DFT results

Calculations on the N_{S} defect (site 3 of 5) in Nb1 S5 Te3 W3 (space group P3m1, No. 156) (1/15 substitution) with r2SCAN+D3(BJ) yield an a-axis lattice constant of 3.321 Å, a lattice parameter c of 25.81 Å, a ⟨d⟩ from the doped site to its 3 NNs of 2.040 Å and a volume change per atom of -1.214 %. Calculations on the V_{Ga}× defect (site 5 of 7) in As4 Ga7 N1 P2 (space group P1, No. 1) (28-atom supercell, elemental reference states) with HSE (remark: doubtful: it includes the strain energy of another functional's geometry) yield a formation energy E_f of 4.9 eV. With GGA-PBEsol, we obtain for a neutral Ba vacancy in BaMg2P2 (space group I4/mmm) (45-atom cell, from the pure elements) a formation energy E_f of 4.6 eV. Calculations on F6 Pd1 Tl2 (space group P3̄m1, No. 164) with r²SCAN yield a me* of 3.55 mₑ.